DFT results

DFT-r2SCAN predicts that Ba1 O12 Sc2 Te4 in P-1 (-3.6% [100] uniaxial strain) has a longest Sc bond length in the first coordination shell of 2.197 Å and an average Poisson strain of 1.904 %.